First-principles data

We ran PBEsol on CdIrNiGa [F-43m] and found that its crystallographic density Dx is 12.62 g/cm³, its average nearest-neighbour interatomic distance is 2.645 Å, its a-axis lattice constant is 6.108 Å and its average nearest-neighbor distance at the 8-coordinate Cd site is 2.645 Å. We ran r²SCAN on Ti4NbCu3 [P4/mmm] and found that its crystallographic density Dx is 6.475 g/cm³, its average nearest-neighbour interatomic distance is 2.669 Å, its a-axis lattice constant is 3.087 Å, its unit cell dimension c is 12.78 Å and its average nearest-neighbor distance at the 8-coordinate Nb site is 2.822 Å.